Benchmark for Er2Al (Pnma)

Density: calculated: r²SCAN 7.9 g/cm³ | experiment: 8.062 g/cm³ (X-ray density)